First-principles data

TASK run on hexagonal Gd2O3 [P-3m1] finished: total magnetic moment per atom = 2.80 Bohr magnetons per atom
PBEsol+SOC run on Sc3CoNiPt [I4/mmm] finished: total magnetic moment per atom = 0.07 Bohr magnetons per atom
DFT-PBEsol run on Mg2Er [I41/amd] finished: total magnetic moment per atom = 0.80 Bohr magnetons per atom
HISS run on LaNiO4 [P-1], [001] axis strained uniaxially by -1% finished: total magnetic moment per atom = 0.17 Bohr magnetons per atom
HSEsol run on CoCuAg8 [Cmmm], fixed CoCuPt8 cell finished: total magnetic moment per atom = 0.19 Bohr magnetons per atom
PBEsol+SOC run on Rb2V2Br3Cl3 [Pm] (remark: not the ground state) finished: total magnetic moment per atom = 0.60 Bohr magnetons per atom
rMS-RPBEl run on RuPt3Ni2 [P3m1], on the lattice of RuCo3Ni2 finished: total magnetic moment per atom = 0.29 Bohr magnetons per atom
r2SCAN+rVV10 run on CdCo2O3 [P3m1] (remark: not the ground state) finished: total magnetic moment per atom = 1.00 Bohr magnetons per atom
DFT-HSE06 run on Cs2V2Br5Cl [Amm2] (remark: not the ground state) finished: total magnetic moment per atom = 0.60 Bohr magnetons per atom
DFT (LDA) run on NbNi [P4/mmm], fixed VNi cell finished: total magnetic moment per atom = 0.00 Bohr magnetons per atom
DFT-HSE06 run on FeRh2In [P4/mmm], at 6 GPa finished: total magnetic moment per atom = 1.28 Bohr magnetons per atom
DFT-PBEsol run on Ca2LaRuO6 [P-1], on the lattice of Ba2LaRuO6 finished: total magnetic moment per atom = 0.30 Bohr magnetons per atom